First-principles data

Within WC, Ta3Si (P1) is found to have a density of states N(E) averaged over approximately E_F ± 0.4 eV of 0.669 states/eV per atom.